Computed values

At the r2SCAN+rVV10 level, amorphous Zn80Sn12Hf8 oxide (remark: a learned potential made the glass) shows a mass per unit volume of 6.23 g/cm3.